DFT results

Within hybrid DFT (HSE06), C substituting for O (C_O) in low quartz (SiO2) (charge 0, spin 1, about C1 symmetry, nucleus: O with 2 Si at 1.61 Å, 3.3 Å from the atom with the most spin) is found to have a p-projected spin magnetization within the atom's PAW sphere of 0.005 electrons.